## bare (-111) surface of monoclinic ZrO2, O atom (in ClOS; bonded to S, and to Zr of the surface) of reacted SOCl2 (split into ClOS (on O and Zr) and Cl (on Zr)), coverage 0.75 per nm²
r2SCAN+rVV10 results
remark: other products may be lower
bond distance R(O–S): 1.46 angstrom
O–Zr bond length to the surface: 2.43 angstrom
height above the topmost non-hydrogen atom of the adsorbate-free surface: 1.0 angstrom